DFT results

## W3MoSe4Te4 in Pm, Cl incorporated on the Te sublattice (Cl_{Te}) (site 3 of 4), 1 of 8 replaced
r2SCAN+rVV10 results
calculated occupied-unoccupied gap: 0.000 eV

## BiSbTe3 in C2/m
DFT (LDA) results
calculated occupied-unoccupied gap: 0.075 eV

## Hf4ZrS10, As incorporated on the S sublattice (As_{S}) (site 3 of 3) in a sheet, doped with 10% arsenic
hybrid DFT (HSE06) results
calculated occupied-unoccupied gap: 0.000 eV

## GeBi2Sb2Te7 in P3m1
DFT (LDA) results
calculated occupied-unoccupied gap: 0.168 eV

## In2Ga2Se3Te in P3m1, Cl incorporated on the Se sublattice (Cl_{Se}) (site 2 of 3), doped with 16.7% chlorine
PBE+D3(BJ) results
calculated occupied-unoccupied gap: 0.000 eV

## WMoO6 in P4mm
PW91 results
calculated occupied-unoccupied gap: 0.167 eV

## GaAlBAs3 in P3m1
DFT (PBE) results
calculated occupied-unoccupied gap: 0.000 eV

## Pb2Cd2SSe3 in Pm, Ga incorporated on the Cd sublattice (Ga_{Cd}) (next to 1 S and 5 Se), doped with 25% gallium
DFT (PBE) results
calculated occupied-unoccupied gap: 0.000 eV

## PbSnSeTe in R3m, Sb incorporated on the Sn sublattice (Sb_{Sn}), 1 of 7 replaced
DFT (r2SCAN) results
calculated occupied-unoccupied gap: 0.000 eV

## Sn3Ge2SiN8 in Pm, vanadium incorporated on the Sn sublattice (site 1 of 3), doped with 16.7% vanadium
r2SCAN0 results
calculated occupied-unoccupied gap: 3.078 eV
net μ_spin per cell: 1 μ_B
maximum local spin moment: 0.993 μ_B

## Pb7SbS8 in Cm, near pair
DFT (PBEsol) results
calculated occupied-unoccupied gap: 0.000 eV

## Mg2CdZnS4 in R3m, P substituting for S (next to 1 Mg and 3 Zn), 1 in 16
HSEsol results
calculated occupied-unoccupied gap: 0.840 eV

## CaHfO2F2 in R3m, neutral native Hf interstitial (Hf_{i}), periodic cell with 24 atoms
DFT (PBE) results
remark: doubtful
calculated occupied-unoccupied gap: 0.844 eV

## InGa3As4 in R3m
DFT (r2SCAN) results
calculated occupied-unoccupied gap: 0.082 eV

## Cd3Hg2Zn2Te7 in R3m, Sb incorporated on the Te sublattice (Sb_{Te}) (site 3 of 7), doped with 14.3% antimony
HSE03 results
remark: doubtful: the moment doesn't fit the electron count, so bands are partly filled on this k-mesh
calculated occupied-unoccupied gap: 0.000 eV
net μ_spin per cell: 0.555 μ_B
maximum local spin moment: 0.215 μ_B

## Cs2GeCl6 in Fm-3m, neutral Ge-site vacancy (V_{Ge}), periodic cell with 36 atoms
DFT (LDA) results
calculated occupied-unoccupied gap: 0.274 eV